First-principles data

Formula	System	Theory	Remark	Initial-state In 1s core-level binding energy shift relative to the In average in the defect-free film [eV]	Initial-state ΔBE(In 1s) vs. the same atom without the defect [eV]
amorphous InGaZnO_x (In/Ga/Zn molar ratio 2/1/1)	In atom (bonded to 5 O; 2.54 Å from the defect) at interstitial H (charge +1; as a hydroxyl; nearest metals Zn at 2.5 Å, In at 2.5 Å, In at 2.6 Å, Ga at 2.7 Å and In at 3.1 Å)	r2SCAN	not checked against measurements; a learned potential made the glass; without the cell's charged background, about 0.2 eV higher per unit of positive charge; with the core hole its sign may differ	-0.09	0.01
underdense amorphous InGaZnO4 of density 5.53 g/cm³	In atom (bonded to 5 O; 3.82 Å from the defect) at an O vacancy (charge +2; the missing O was bonded to 2 In and 1 Ga; nearest metals In at 2.4 Å, In at 2.5 Å, Ga at 2.9 Å, Ga at 3.0 Å and Zn at 3.1 Å)	r2SCAN	not checked against measurements; a learned potential made the glass; without the cell's charged background, about 0.2 eV higher per unit of positive charge; with the core hole its sign may differ	0.15	0.17
amorphous InGaZnO_x (In/Ga/Zn molar ratio 4/2/3)	In atom (bonded to 6 O; 3.09 Å from the defect) at interstitial H (charge +1; as a hydroxyl; nearest metals Ga at 2.3 Å, Zn at 2.4 Å, Ga at 2.8 Å, In at 3.1 Å and Zn at 3.2 Å)	r2SCAN	not checked against measurements; a learned potential made the glass; without the cell's charged background, about 0.2 eV higher per unit of positive charge; with the core hole its sign may differ	0.25	0.02
amorphous In-Ga oxide (In:Ga = 3:1)	In atom (bonded to 6 O; 3.91 Å from the defect) at an O vacancy (charge 0; the missing O was bonded to 2 In and 2 Ga; nearest metals Ga at 1.8 Å, In at 1.9 Å, Ga at 2.2 Å, In at 2.7 Å and Ga at 3.3 Å)	r2SCAN	not checked against measurements; a learned potential made the glass; it may ionize in a larger cell; with the core hole its sign may differ	-0.14	0.07
amorphous In-Ga-Zn oxide (In:Ga:Zn = 4:1:1)	In atom (bonded to 5 O; 3.27 Å from the defect) at an O vacancy holding two H (charge 0; as two H on metals; the missing O was bonded to 4 In; nearest metals In at 2.2 Å, In at 2.2 Å, In at 2.2 Å, In at 2.3 Å and In at 3.7 Å)	r2SCAN	not checked against measurements; a learned potential made the glass; includes a lasting rearrangement of the glass; with the core hole its sign may differ	0.45	-0.08
amorphous In-Zn oxide (In:Zn = 5:1)	In atom (bonded to 5 O; 3.84 Å from the defect) at an O vacancy (charge +2; the missing O was bonded to 3 In; nearest metals In at 2.0 Å, In at 2.3 Å, In at 2.7 Å, In at 3.2 Å and In at 3.3 Å)	r2SCAN	not checked against measurements; a learned potential made the glass; without the cell's charged background, about 0.2 eV higher per unit of positive charge; with the core hole its sign may differ	0.37	0.16
amorphous InGaZnO_x (In/Ga/Zn molar ratio 2/1/2)	In atom (with a share of the trapped electrons; neighbours O at 2.16, 2.24, 2.24, 2.29 and 2.43 Å; nearest metal Zn at 2.66 Å; 2.57 Å from the defect) at interstitial H (charge -1; as a hydroxyl; nearest metals Zn at 2.5 Å, In at 2.6 Å, Ga at 2.6 Å, Zn at 2.6 Å and Zn at 2.7 Å)	r2SCAN	not checked against measurements; a learned potential made the glass; it may ionize in a larger cell; metals trap two of the electrons, and in HSE06 such forms are almost never as stable as charge +1; without the cell's charged background, about 0.2 eV higher per unit of positive charge; with the core hole its sign may differ	-0.03	-0.05
amorphous InGaZnO_x (In/Ga/Zn molar ratio 5/1/6)	In atom (bonded to 5 O; to 6 O without the defect; 3.26 Å from the defect) at interstitial H (charge -1; as a hydroxyl; nearest metals Zn at 2.3 Å, Zn at 2.4 Å, Zn at 2.8 Å, Zn at 2.8 Å and In at 2.8 Å)	r2SCAN	not checked against measurements; a learned potential made the glass; it may ionize in a larger cell; metals trap two of the electrons, and in HSE06 such forms are almost never as stable as charge +1; includes a lasting rearrangement of the glass; without the cell's charged background, about 0.2 eV higher per unit of positive charge; with the core hole its sign may differ	0.20	0.06
amorphous In-Ga-Zn oxide (In:Ga:Zn = 3:1:2)	In atom (neighbours O at 2.10, 2.12, 2.17 and 2.33 Å; H at 1.85 Å; nearest metal In at 3.04 Å; 1.85 Å from the defect) at an O vacancy holding one H (charge +1; as H on metal; the missing O was bonded to 1 In and 3 Zn; nearest metals Zn at 2.0 Å, In at 2.1 Å, Zn at 2.4 Å, Zn at 2.5 Å and Zn at 3.4 Å)	r2SCAN	not checked against measurements; a learned potential made the glass; without the cell's charged background, about 0.2 eV higher per unit of positive charge; with the core hole its sign may differ	0.37	0.37
am-In2O3	In atom (bonded to 6 O and 1 H; to 6 O without the defect; 2.03 Å from the defect) at interstitial H (charge -1; as H on metal; nearest metals In at 1.9 Å, In at 2.0 Å, In at 2.9 Å, In at 3.0 Å and In at 3.2 Å)	r2SCAN	not checked against measurements; a learned potential made the glass; usually not the lowest form at this charge; without the cell's charged background, about 0.2 eV higher per unit of positive charge; with the core hole its sign may differ	0.17	0.11
amorphous InGaZnO_x (In/Ga/Zn molar ratio 1/2/1)	In atom (with a share of the trapped electrons; neighbours O at 2.22, 2.23 and 2.45 Å; nearest metal Ga at 2.95 Å; 2.9 Å from the defect) at interstitial H (charge -1; as a hydroxyl; nearest metals Ga at 2.3 Å, In at 2.5 Å, Ga at 2.6 Å, In at 2.8 Å and Ga at 2.9 Å)	r2SCAN	not checked against measurements; a learned potential made the glass; it may ionize in a larger cell; metals trap two of the electrons, and in HSE06 such forms are almost never as stable as charge +1; includes a lasting rearrangement of the glass; without the cell's charged background, about 0.2 eV higher per unit of positive charge; with the core hole its sign may differ	0.04	-0.64
amorphous InGaZnO_x (In/Ga/Zn molar ratio 3/1/1)	In atom (bonded to 5 O; 3.37 Å from the defect) at an O vacancy (charge +2; the missing O was bonded to 2 In and 2 Zn; nearest metals In at 2.0 Å, Zn at 2.3 Å, Zn at 2.3 Å, In at 3.0 Å and Zn at 3.4 Å)	r2SCAN	not checked against measurements; a learned potential made the glass; includes a lasting rearrangement of the glass; without the cell's charged background, about 0.2 eV higher per unit of positive charge; with the core hole its sign may differ	-0.06	-0.16
amorphous ternary oxide containing indium and gallium in a mole ratio of 1 to 2	In atom (with a share of the trapped electrons; neighbours O at 2.12, 2.15, 2.18 and 2.62 Å; nearest metal In at 2.72 Å; 2.85 Å from the defect) at interstitial H (charge -1; as a hydroxyl; nearest metals Ga at 2.4 Å, In at 2.5 Å, In at 2.8 Å, Ga at 2.9 Å and Ga at 3.0 Å)	r2SCAN	not checked against measurements; a learned potential made the glass; it may ionize in a larger cell; metals trap two of the electrons, and in HSE06 such forms are almost never as stable as charge +1; without the cell's charged background, about 0.2 eV higher per unit of positive charge; with the core hole its sign may differ	-0.24	-0.20
amorphous InGaZnO_x (In/Ga/Zn molar ratio 5/1/3)	In atom (bonded to 5 O; 3.90 Å from the defect) at interstitial H (charge -1; as a hydroxyl; nearest metals Zn at 2.6 Å, In at 2.6 Å, Zn at 3.0 Å, In at 3.0 Å and In at 3.2 Å)	r2SCAN	not checked against measurements; a learned potential made the glass; it may ionize in a larger cell; metals trap two of the electrons, and in HSE06 such forms are almost never as stable as charge +1; includes a lasting rearrangement of the glass; without the cell's charged background, about 0.2 eV higher per unit of positive charge; with the core hole its sign may differ	0.63	0.09
amorphous InGaZnO_x (In/Ga/Zn molar ratio 2/1/3)	In atom (bonded to 6 O; to 5 O without the defect; 2.90 Å from the defect) at interstitial H (charge +1; as a hydroxyl; nearest metals Zn at 2.3 Å, Zn at 2.4 Å, Ga at 2.5 Å, In at 2.9 Å and In at 2.9 Å)	r2SCAN	not checked against measurements; a learned potential made the glass; without the cell's charged background, about 0.2 eV higher per unit of positive charge; with the core hole its sign may differ	-0.46	0.22
amorphous InGaZnO_x (In/Ga/Zn molar ratio 1/3/2)	In atom (bonded to 5 O; 3.30 Å from the defect) at interstitial H (charge -1; as a hydroxyl; nearest metals Zn at 2.6 Å, Ga at 2.6 Å, Ga at 2.7 Å, In at 3.3 Å and In at 3.3 Å)	r2SCAN	not checked against measurements; a learned potential made the glass; metals trap two of the electrons, and in HSE06 such forms are almost never as stable as charge +1; without the cell's charged background, about 0.2 eV higher per unit of positive charge; with the core hole its sign may differ	0.35	0.16
amorphous ternary oxide containing indium and zinc in a mole ratio of 1 to 1	In atom (bonded to 6 O; 2.68 Å from the defect) at interstitial H (charge -1; as a hydroxyl; nearest metals Zn at 2.2 Å, Zn at 2.4 Å, In at 2.6 Å, In at 2.6 Å and In at 2.7 Å)	r2SCAN	not checked against measurements; a learned potential made the glass; metals trap two of the electrons, and in HSE06 such forms are almost never as stable as charge +1; includes a lasting rearrangement of the glass; without the cell's charged background, about 0.2 eV higher per unit of positive charge; with the core hole its sign may differ	0.18	0.13
amorphous ternary oxide containing indium and gallium in a mole ratio of 1 to 1	In atom (bonded to 5 O; 2.50 Å from the defect) at an O vacancy (charge +2; the missing O was bonded to 4 In; nearest metals In at 2.1 Å, In at 2.2 Å, In at 2.5 Å, In at 2.7 Å and Ga at 3.7 Å)	r2SCAN	not checked against measurements; a learned potential made the glass; without the cell's charged background, about 0.2 eV higher per unit of positive charge; with the core hole its sign may differ	-0.10	-0.09
amorphous InGaZnO_x (In/Ga/Zn molar ratio 10/1/1)	In atom (bonded to 6 O; 3.89 Å from the defect) at an O vacancy holding two H (charge +2; as one H on metal and a hydroxyl; the missing O was bonded to 3 In and 1 Zn; nearest metals In at 1.9 Å, In at 2.3 Å, Zn at 2.6 Å, In at 2.8 Å and In at 3.4 Å)	r2SCAN	not checked against measurements; a learned potential made the glass; without the cell's charged background, about 0.2 eV higher per unit of positive charge; with the core hole its sign may differ	-0.06	0.09
amorphous InGaZnO_x (In/Ga/Zn molar ratio 2/2/1)	In atom (bonded to 5 O; 3.92 Å from the defect) at interstitial H (charge +1; as a hydroxyl; nearest metals Ga at 2.3 Å, Zn at 2.6 Å, Ga at 2.9 Å, In at 3.1 Å and Ga at 3.2 Å)	r2SCAN	not checked against measurements; a learned potential made the glass; includes a lasting rearrangement of the glass; without the cell's charged background, about 0.2 eV higher per unit of positive charge; with the core hole its sign may differ	-0.06	0.04
amorphous ternary oxide containing indium and zinc in a mole ratio of 2 to 1	In atom (bonded to 5 O; 3.51 Å from the defect) at an O vacancy (charge +2; the missing O was bonded to 3 In; nearest metals In at 2.1 Å, In at 2.6 Å, In at 3.4 Å, In at 3.5 Å and In at 3.5 Å)	r2SCAN	not checked against measurements; a learned potential made the glass; without the cell's charged background, about 0.2 eV higher per unit of positive charge; with the core hole its sign may differ	0.31	0.00
amorphous InGaZnO_x (In/Ga/Zn molar ratio 1/3/6)	In atom (bonded to 5 O; 3.93 Å from the defect) at an O vacancy holding one H (charge +1; as H on metal; the missing O was bonded to 1 Ga and 2 Zn; nearest metals Ga at 1.8 Å, Zn at 1.9 Å, Zn at 2.3 Å, Zn at 2.6 Å and Ga at 3.3 Å)	r2SCAN	not checked against measurements; a learned potential made the glass; without the cell's charged background, about 0.2 eV higher per unit of positive charge; with the core hole its sign may differ	0.04	0.08
amorphous ternary oxide containing indium and zinc in a mole ratio of 1 to 3	In atom (bonded to 6 O; to 4 O without the defect; 3.99 Å from the defect) at interstitial H (charge -1; as H on metal; nearest metals Zn at 1.7 Å, Zn at 1.7 Å, Zn at 2.6 Å, Zn at 2.6 Å and Zn at 2.7 Å)	r2SCAN	not checked against measurements; a learned potential made the glass; usually not the lowest form at this charge; without the cell's charged background, about 0.2 eV higher per unit of positive charge; with the core hole its sign may differ	-0.06	-0.35
amorphous InGaZnO_x (In/Ga/Zn molar ratio 1/1/4)	In atom (with a share of the trapped electrons; neighbours O at 2.06, 2.21, 2.29 and 2.31 Å; nearest metal Zn at 2.61 Å; 2.68 Å from the defect) at interstitial H (charge -1; as a hydroxyl; nearest metals Zn at 2.4 Å, Zn at 2.6 Å, Zn at 2.6 Å, Ga at 2.7 Å and In at 2.7 Å)	r2SCAN	not checked against measurements; a learned potential made the glass; the structure isn't a minimum in HSE06; it may ionize in a larger cell; metals trap two of the electrons, and in HSE06 such forms are almost never as stable as charge +1; without the cell's charged background, about 0.2 eV higher per unit of positive charge; with the core hole its sign may differ	0.08	0.01